Simulation summary

When V₂Ni₃Rh₃ (space group Pmmm, no. 47) is calculated with r2SCAN, the elastic stiffness constant C11 is 361 GPa, the elastic stiffness constant C12 is 167 GPa, the elastic stiffness constant C13 is 187 GPa, the elastic stiffness constant C22 is 339 GPa, the elastic stiffness constant C23 is 183 GPa and the elastic stiffness constant C33 is 345 GPa.
We ran r²SCAN+rVV10 on C₁₂H₁₄I₂N₂ (space group P2₁/c, no. 14) and found that its 2p-projected electron count per C site in the occupied bands is 2.7, its occupied C 2p band centre relative to the VBM is -5.79 eV, its 1s-projected electron count per H site in the occupied bands is 0.6, its occupied H 1s band centre relative to the VBM is -6.29 eV, its 2p-projected electron count per N site in the occupied bands is 2.4 and its occupied N 2p band centre relative to the VBM is -6.55 eV.
When CaMgBiI (space group R3̄m, no. 166) is calculated with r²SCAN shifted to the HSE06 gap + spin-orbit coupling, the calculated offset of the absorption onset above the band gap is 0.48 eV, the direct absorption edge (α = 10 μm⁻¹) is 2.56 eV, the absorption coefficient at 589 nm from direct transitions is 4.4 per μm and the η_max of an ideal 0.5 μm thick solar cell (direct transitions only) is 18.8 %.
We ran r2SCAN on LaPd₄P₂ (space group P4₂/mnm, no. 136) and found that its 3p-projected electron count per P site in the occupied bands is 3.6 and its P 3p-band center vs. EF (occupied states) is -4.21 eV.
When Ca₂RhSbO₆ (space group P2₁/c, no. 14) is calculated with HSE06, the calculated minimum vertical gap between the valence and conduction bands is 2.56 eV, the calculated fundamental gap including spin–orbit effects is 2.51 eV and the calculated direct band gap with SOC is 2.51 eV.
We ran r²SCAN+rVV10 on KAgSn₂Cl₆ (space group P1, no. 1) and found that its electric field gradient Vzz at K is 1.28 ×10²¹ V/m², its η of the EFG at K is 0.67, its K quadrupolar coupling constant CQ (absolute value) is 1.87 MHz, its highest-frequency K NQR line is 1.00 MHz, its electric field gradient Vzz at Ag is 6.52 ×10²¹ V/m² and its η of the EFG at Ag is 0.23.
When Y₄ZnS₂ (space group Cmcm, no. 63) is calculated with r2SCAN, the 4d-projected electron count per Y site in the occupied bands is 2.2, the Y 4d-band center vs. EF (occupied states) is -2.26 eV, the 3d-projected electron count per Zn site in the occupied bands is 9.9, the Zn 3d-band center vs. EF (occupied states) is -7.07 eV, the 3p-projected electron count per S site in the occupied bands is 4.6 and the S 3p-band center vs. EF (occupied states) is -5.21 eV.
We ran r2SCAN on Sc₂VAuN (space group P4/mmm, no. 123) and found that its Re(ε) at 633 nm is 0.19 and its imaginary dielectric function ε2(633 nm) is 17.
We ran r²SCAN+rVV10 on Ag₂SbSe₃ (space group Cmc2₁, no. 36) and found that its N(EF) including spin-orbit coupling is 0.59 per eV per atom.
We ran r2SCAN on Sm₆RuO₁₂ (space group R3̄, no. 148) and found that its mean atomic volume is 14.4 A^3/atom.
When Sr₂Pd₆GaP (space group R3̄m, no. 166) is calculated with r2SCAN, the total solar absorptance of an opaque surface is 46 %, the luminous transmittance of a 10 nm thick film is 30 %, the width of the photon-energy range with hyperbolic dispersion is 0.00 eV and the mean imaginary part of the interband dielectric function from 800 to 2500 nm is 38.
We ran r2SCAN on fluorite-type PtSn₂ (space group Fm3̄m, no. 225) and found that its density of electronic states at εF is 0.30 per eV per atom.